Calculated properties

According to r²SCAN, Bi<sub>24</sub>V<sub>2</sub>O<sub>41</sub> [P222, No. 16] has an electron density of states mass of 1.1 m_e, an effective density of conduction states at 300 K of 2.8e+19 per cm³, a distance to the next conduction band of 0.09 eV, a hole mass of 1.6 m_e, a hole density of states mass of 2.7 m_e and an effective density of valence states at 300 K of 1.1e+20 per cm³.
According to r²SCAN, Ba<sub>6</sub>Cu<sub>11</sub>F<sub>34</sub> [P-1, No. 2] has an electron density of states mass of 15 m_e, an effective density of conduction states at 300 K of 1.5e+21 per cm³, a distance to the next conduction band of its spin of 0.00 eV, a hole density of states mass of 14 m_e, an effective density of valence states at 300 K of 1.3e+21 per cm³ and a distance to the next valence band of its spin of 0.08 eV.
According to r2SCAN+U, BiVO(PO<sub>4</sub>) [P-1, No. 2] has an electron density of states mass of 2.5 m_e, an effective density of conduction states at 300 K of 9.8e+19 per cm³, a distance to the next conduction band of its spin of 0.73 eV, a hole density of states mass of 32 m_e, an effective density of valence states at 300 K of 4.6e+21 per cm³ and a distance to the next valence band of its spin of 0.01 eV.
According to r²SCAN, LaMo2O7F [P2/c] has an electron density of states mass of 6.0 m_e, an effective density of conduction states at 300 K of 3.7e+20 per cm³, a distance to the next conduction band of 0.10 eV, a hole mass of 2.1 m_e, a hole density of states mass of 5.2 m_e and an effective density of valence states at 300 K of 3e+20 per cm³.
At the r2SCAN+rVV10 level, SrTl<sub>2</sub>Po<sub>2</sub> [R-3m, No. 166] shows an electron density of states mass of 1.3 m_e, an effective density of conduction states at 300 K of 3.5e+19 per cm³, a distance to the next conduction band of 0.52 eV, a hole mass of 0.34 m_e, a hole density of states mass of 0.34 m_e and an effective density of valence states at 300 K of 4.9e+18 per cm³.
According to r2SCAN+rVV10, Sr<sub>3</sub>As<sub>14</sub> [P2<sub>1</sub>/c, No. 14] has an electron density of states mass of 1.2 m_e, an effective density of conduction states at 300 K of 3.2e+19 per cm³, a distance to the next conduction band of 0.04 eV, a hole mass of 0.97 m_e, a hole density of states mass of 1.4 m_e and an effective density of valence states at 300 K of 4.3e+19 per cm³.
At the r2SCAN+U level, AlCrF<sub>6</sub> [P-31c, No. 163] shows an electron density of states mass of 30 m_e, an effective density of conduction states at 300 K of 4e+21 per cm³, a distance to the next conduction band of its spin of 0.00 eV, a hole mass of 40 m_e, a hole density of states mass of 34 m_e and an effective density of valence states at 300 K of 4.9e+21 per cm³.
At the r²SCAN level, K<sub>2</sub>PtS<sub>2</sub> [Immm, No. 71] shows an electron density of states mass of 3.2 m_e, an effective density of conduction states at 300 K of 1.5e+20 per cm³, a distance to the next conduction band of 2.07 eV, a hole mass of 1.7 m_e, a hole density of states mass of 6.0 m_e and an effective density of valence states at 300 K of 3.7e+20 per cm³.
At the r²SCAN level, Pa(SeO<sub>3</sub>)<sub>2</sub>F [C2/c, No. 15] shows an electron density of states mass of 20 m_e, an effective density of conduction states at 300 K of 2.2e+21 per cm³, a distance to the next conduction band of 0.00 eV, a hole mass of 2.8 m_e, a hole density of states mass of 4.3 m_e and an effective density of valence states at 300 K of 2.3e+20 per cm³.
According to r²SCAN, SrTaF<sub>7</sub> [P2<sub>1</sub>/m, No. 11] has an electron density of states mass of 19 m_e, an effective density of conduction states at 300 K of 2.1e+21 per cm³, a distance to the next conduction band of 0.00 eV, a hole mass of 5.8 m_e, a hole density of states mass of 5.7 m_e and an effective density of valence states at 300 K of 3.4e+20 per cm³.
At the r²SCAN level, BaRuOF<sub>4</sub> [Pbcm, No. 57] shows an electron density of states mass of 15 m_e, an effective density of conduction states at 300 K of 1.4e+21 per cm³, a distance to the next conduction band of its spin of 0.00 eV, a hole mass of 38 m_e, a hole density of states mass of 13 m_e and an effective density of valence states at 300 K of 1.2e+21 per cm³.
According to r2SCAN+U, UCs₂Br₅F [Cm, #8] has an electron density of states mass of 8.1 m_e, an effective density of conduction states at 300 K of 5.8e+20 per cm³, a distance to the next conduction band of its spin of 0.01 eV, a distance to the conduction bottom of the other spin of 0.86 eV, a hole mass of 16 m_e and a hole density of states mass of 6.0 m_e.
According to r²SCAN, BaZnSiO4 [P63] has an electron density of states mass of 0.46 m_e, an effective density of conduction states at 300 K of 7.7e+18 per cm³, a distance to the next conduction band of 1.54 eV, a hole mass of 8.8 m_e, a hole density of states mass of 12 m_e and an effective density of valence states at 300 K of 1e+21 per cm³.
At the r2SCAN+rVV10 level, Mg2Sn2As3P [C2] shows an electron density of states mass of 0.11 m_e, an effective density of conduction states at 300 K of 9.7e+17 per cm³, a distance to the next conduction band of 0.50 eV, a hole mass of 0.49 m_e, a hole density of states mass of 0.68 m_e and an effective density of valence states at 300 K of 1.4e+19 per cm³.
At the r2SCAN+rVV10 level, C<sub>10</sub>H<sub>13</sub>Cl<sub>2</sub>N<sub>3</sub>O<sub>4</sub> [P-1, No. 2] shows an electron density of states mass of 5.7 m_e, an effective density of conduction states at 300 K of 3.4e+20 per cm³, a distance to the next conduction band of 0.07 eV, a hole mass of 9.3 m_e, a hole density of states mass of 10 m_e and an effective density of valence states at 300 K of 8e+20 per cm³.
At the r2SCAN+rVV10 level, BaAg<sub>2</sub>PuCl<sub>8</sub> [P-1, No. 2] shows an electron density of states mass of 16 m_e, an effective density of conduction states at 300 K of 1.5e+21 per cm³, a distance to the next conduction band of its spin of 0.32 eV, a distance to the conduction bottom of the other spin of 1.19 eV, a hole mass of 3.8 m_e and a hole density of states mass of 4.4 m_e.